Computed values

Formula & Symmetry & Theory & Remark & Total Fermi surface area, summed over both spins [Å⁻²] & Average carrier speed at the Fermi level [×10⁵ m/s] & Fermi-level DOS per atom [states/(eV atom)] \\
\hline
MgIn3 & Pm-3m & HSE & not checked against measurements & 32.4 & 16.2 & 0.313 \\
PdBi & P63/mmc & LAK & not checked against measurements & 29.2 & 10.8 & 0.397 \\
Li2Pd & P6/mmm & r2SCAN + spin-orbit coupling & not checked against measurements; the lattice has imaginary phonons at 295 K in one or more functionals & 23.9 & 9.52 & 0.227 \\
MgAg2Cd & Fm-3m & r2SCAN + spin-orbit coupling & not checked against measurements & 32.5 & 14.6 & 0.257 \\
MgNi2Sn & Fm-3m & HSE & not checked against measurements & 37.4 & 9.77 & 0.342 \\
Hf2PbC MAX phase & - & TASK & not checked against measurements & 23.4 & 8.33 & 0.349 \\
fcc Au & - & HSE & not checked against measurements & 35.7 & 16.6 & 0.234 \\
D019 MoRh3 & P63/mmc & GGA-PBEsol & not checked against measurements & 34.5 & 4.36 & 0.825 \\